Formula & Symmetry & System & Theory & Remark & Result & measured \\
\hline
FeO6Sb2 & P4_2/mnm, No. 136 & - & PBE & - & calculated band gap 0.00 eV & - \\
CrH2MnO4 & Cc, No. 9 & - & PBE+U & - & formation energy from the elements -1.78 eV/atom & - \\
BaAg2C4 & P6/mmm & - & r2SCAN+rVV10 & - & V/N 19.3 Å³/atom & - \\
V3Al & Pm-3n & - & r²SCAN & - & maximum local magnetic moment 1.17 μB; volume magnetization μ_0M 0.00 T; abs(P(E_F)) 0.0 %; E(lowest non-FM order) − E(FM) -15 meV per magnetic atom & - \\
AuEuPt & Pnma, No. 62 & - & PBE & - & V/N 22.2 Å³/atom & - \\
CoSe & F-43m & - & r2SCAN+rVV10 & - & D_calc 5.54 g/cm3; atomisation energy per atom 4.12 eV/atom & CoSe (P63/mmc): density = 7.65 g/cm³ (288 to 298 K), cohesive energy = 721 kJ/mol (heats of formation) \\
Na2RuTeO6 & R3 & - & r²SCAN & the magnetic order is undecided & total magnetic moment per atom 0.20 μB/atom & - \\
EuNi2Ru2B4 & P-4 & - & PBE & - & formation energy from the elements -0.40 eV/atom & - \\
Pd2Se3Tl & P-3m1, No. 164 & - & r2SCAN+rVV10 & - & calculated band gap 0.00 eV & - \\
Li2BiInF6 & C2221 & - & r²SCAN & - & D_calc 5.17 g/cm3; energy relative to the most stable decomposition products 146 meV atom⁻¹; atomisation energy per atom 3.92 eV/atom; N(E_F) 0.00 per eV per atom & - \\
B5PS2Se2 & P3m1, No. 156 & - & r2SCAN+rVV10 & - & formation energy from the elements -0.34 eV/atom & - \\
Cs2PbTl2 & I4/m, No. 87 & - & PBE & - & calculated band gap 0.41 eV & - \\
FeHfP & Pnma, No. 62 & - & r²SCAN & - & maximum local magnetic moment 2.13 μB; volume magnetization μ_0M 0.00 T; abs(P(E_F)) 0.0 %; E(lowest non-FM order) − E(FM) -49.4 meV per magnetic atom & - \\
CrO3V & R32, No. 155 & - & r2SCAN+U & - & D_calc 5.04 g/cm3; energy relative to the most stable decomposition products 12 meV atom⁻¹ & - \\
skutterudite cobalt triphosphide & - & - & r2SCAN+rVV10 & - & total magnetic moment per atom 0.00 μB/atom & - \\
F21Pd6PtRb7 & R-3, No. 148 & - & r2SCAN linear response, mean field & - & mean-field Néel temperature T_N from linear-response theory 1066 K & - \\
Na2CoCl4 & Pnma & - & r2SCAN+rVV10 & - & V/N 24.2 Å³/atom & - \\
elemental bismuth (Bi) & Im-3m, No. 229 & no spin & r²SCAN & - & D_calc 11.17 g/cm3; atomisation energy per atom 2.05 eV/atom; N(E_F) 0.632 per eV per atom & Bi (R-3m): density = 9.78 g/cm³ (printed as specific gravity); Bi (trigonal, R-3m): cohesive energy = 2.17 eV per atom \\
cubic double perovskite lead lutetium tantalate & - & - & HSE06 & - & calculated direct band gap 3.49 eV & - \\
CoAsO4 & Cmmm & - & r2SCAN+U & - & formation energy from the elements -1.28 eV/atom & - \\
FeK2NaO2 & P4/nmm, No. 129 & - & r²SCAN & - & total magnetic moment per atom 0.00 μB/atom & - \\
AlSeI & P21/m & - & r2SCAN+rVV10 & - & relative mass loss Δm/m_0 for the first I removal step 54.5 % & - \\
sodium rhenate(VII) (NaReO4) & Cmcm, No. 63 & - & r²SCAN & - & shear modulus 13.1 GPa; Young modulus 32 GPa & - \\
CaGeHNi & P4/nmm, No. 129 & - & r²SCAN & - & total magnetic moment per atom 0.00 μB/atom & - \\